{"compound": "ordered Cs0.75K0.25I", "space_group": "Pm-3m", "method": "PBEsol+D3", "average electron effective mass [mₑ]": 0.35}
{"compound": "layered LiRhO2", "space_group": "R-3m", "method": "GGA-PBEsol", "average electron effective mass [mₑ]": 1.06}
{"compound": "hexagonal Li3P", "space_group": "P63/mmc", "system": "(11-20) biaxial strain, ε = +1%", "method": "GGA-PBEsol", "average electron effective mass [mₑ]": 0.29}
{"compound": "CuAu-ordered Ga0.5Al0.5N", "system": "(001) biaxial strain, ε = +2.4%", "method": "GGA-PBE", "average electron effective mass [mₑ]": 0.25}
{"compound": "CdCS3", "space_group": "R-3c", "method": "GGA-PBEsol", "average electron effective mass [mₑ]": 0.49}
{"compound": "ordered Sc0.5Al0.5N", "space_group": "P4/mmm", "system": "-0.5% uniaxial strain parallel to [110]", "method": "GLLB-SC", "average electron effective mass [mₑ]": 0.35}
{"compound": "CdTe", "system": "(001) biaxial strain, ε = +1.2%", "method": "GGA-PBEsol", "average electron effective mass [mₑ]": 0.05, "experiment": "unstrained CdTe (F-43m): electron mass 0.096 m_e (298 K, density-of-states)"}
{"compound": "LiPN2", "space_group": "I-42d", "method": "GGA-PBE", "average electron effective mass [mₑ]": 0.45}
{"compound": "NaCl-type CsBr", "method": "GGA-PBEsol", "average electron effective mass [mₑ]": 0.37}
{"compound": "YScGaN3", "space_group": "P3m1", "system": "-2.25% equibiaxial strain in (0001), other strain components zero", "method": "rVV10", "average electron effective mass [mₑ]": 0.35}
{"compound": "3C-SiC", "space_group": "F-43m", "system": "+2% uniaxial strain parallel to [110]", "method": "GGA-PBE", "average electron effective mass [mₑ]": 0.30, "experiment": "unstrained SiC (zincblende, F-43m): electron mass 0.31 m_e"}
{"compound": "Cd2SSe", "space_group": "P-4m2", "system": "-2.4% biaxial strain in the (001) plane, other dimensions held", "method": "GGA-PBE", "average electron effective mass [mₑ]": 0.09}
{"compound": "zinc-blende BP", "space_group": "F-43m", "system": "+1.12% shear, axes [110] and [001]", "method": "r2SCAN+D4", "remark": "doubtful", "average electron effective mass [mₑ]": 0.30, "experiment": "unstrained BP (zincblende, F-43m): electron mass 0.67 m_e (300 K)"}
{"compound": "CuAu-I Ga0.5Al0.5As", "method": "AM05", "remark": "doubtful", "average electron effective mass [mₑ]": 0.08}
{"compound": "NaGaTe2", "space_group": "I-42d", "system": "fixed CuGaTe2 cell", "method": "GGA-PBEsol", "average electron effective mass [mₑ]": 0.45}
{"compound": "ScGaAlN3", "space_group": "P3m1", "method": "LDA (VWN)", "average electron effective mass [mₑ]": 0.46}
{"compound": "zinc-blende AlAs", "space_group": "F-43m", "system": "-3.6% uniaxial strain along [110]", "method": "LDA", "average electron effective mass [mₑ]": 0.32, "experiment": "unstrained AlAs (zincblende, F-43m): electron mass 0.35 m_e (300 K)"}
{"compound": "ordered Ga0.5Al0.5P", "space_group": "R3m", "system": "fixed GaAlAs2 cell", "method": "GGA-PBEsol", "average electron effective mass [mₑ]": 0.10}
{"compound": "cubic Li3Sb", "method": "r²SCAN", "average electron effective mass [mₑ]": 0.36}
{"compound": "ordered Cd0.5Zn0.5Se", "space_group": "P-4m2", "method": "WC", "average electron effective mass [mₑ]": 0.07}
{"compound": "zinc-blende InP", "space_group": "F-43m", "system": "+1.2% uniaxial strain along [110]", "method": "GGA-PBE", "average electron effective mass [mₑ]": 0.03, "experiment": "unstrained InP (F-43m): electron mass 0.079 m_e (band edge)"}
{"compound": "cubic BAs", "system": "(001) biaxial strain, ε = +1.5%", "method": "SCAN", "average electron effective mass [mₑ]": 0.30}
{"compound": "HfPdSi", "space_group": "F-43m", "method": "WC", "average electron effective mass [mₑ]": 0.65}
{"compound": "AlB2N2P", "space_group": "I-4m2", "system": "-2.4% uniaxial strain along [100]", "method": "r²SCAN", "average electron effective mass [mₑ]": 0.34}
{"compound": "ordered In0.5Al0.5N", "space_group": "P3m1", "method": "GGA-PBEsol", "average electron effective mass [mₑ]": 0.14}
{"compound": "GaP", "method": "LDA", "average electron effective mass [mₑ]": 0.31, "experiment": "electron mass 0.25 m_e (n-type, cyclotron mass, B along [100], pulsed-field cyclotron resonance)"}
{"compound": "AlBAs2", "space_group": "P-4m2", "method": "GGA-PBEsol", "remark": "doubtful", "average electron effective mass [mₑ]": 0.42}
{"compound": "ScB3N4", "space_group": "P-43m", "method": "GGA-PBE", "average electron effective mass [mₑ]": 0.51}
{"compound": "cubic perovskite CsCdF3", "system": "(001) biaxial strain, ε = -1%", "method": "LDA", "average electron effective mass [mₑ]": 0.39}
{"compound": "Ba2InVO6", "space_group": "Fm-3m", "method": "GGA-PBEsol", "average electron effective mass [mₑ]": 2.03}
{"compound": "HfNiSi", "space_group": "F-43m", "method": "GGA-PBE", "average electron effective mass [mₑ]": 0.65}
{"compound": "AlBN2", "space_group": "P3m1", "method": "PBE+D4", "remark": "doubtful", "average electron effective mass [mₑ]": 0.50}